DFT results

Ca2PbF6 (space group P-3m1), biaxially strained by +1% in the (11-20) plane
functional: DFT-PBE
lattice strain perpendicular to the (11-20) planes: -1.034 %

GeSi2 (space group C2/m), biaxially strained by +3% in the (001) plane
functional: DFT-PBEsol
atomic volume: 22 Å³ per atom